Computed values

Formula; Space group; System; Method; E_vac − EF [eV]
In2GaN3; P-3m1; (10-10) surface, 11.1 Å film; PBEsol+D3(BJ); 5.08
AlAuNiZr; -; (10-10) thin film, about 11 Å thick, with Pd for the outermost Au; r2SCAN meta-GGA; 3.67